the reaction EtCpH* → (EtCp)* + H* on Al-terminated Ni2Al3(10-11), EtCpH: 1-ethylcyclopentadiene by optB88-vdW//rev-vdW-DF2 (remark: the same calculation in rev-vdW-DF2 missed its lab check) => intrinsic activation energy of the surface step, from the adsorbed reactant 0.56 eV, apparent activation energy relative to the gas-phase reactant -1.48 eV